## CCHCHCHCH ring adsorbed on Mo(111)
rev-vdW-DF2 results
remark: this method missed its lab check
reaction energy of formation from gaseous CH4 and gaseous H2: 4.13 eV